Compound; Space group; Case; Method; Remark; Result
MgInAlO4; R3m; under uniaxial strain of +1.5% in the [0001] direction, other dimensions fixed; GGA-PBEsol; -; "mean distance to the nearest neighbour 1.958 Å; shortest distance from O to its first shell of neighbours 1.879 Å; longest distance from O to its first shell of neighbours 2.190 Å"
TaNbMo2Al12; Pmmm; -3% isotropic strain within the (001) plane; PET-OMat-S (machine-learned potential); -; "energy relative to the unstrained cell 26.15 meV/atom; mean in-plane stress, positive in tension -9.379 GPa"
ruthenium tetroxide; C2/c; +0.75% isotropic strain within the (100) plane; r2SCAN+D3(BJ); -; volume 14.7 Å³/atom
berthierite (FeSb2S4); -; -0.8% axial strain in the [100] direction; r²SCAN; doubtful; "longest distance from S to its first shell of neighbours 2.455 Å; mean transverse strain 0.191 %"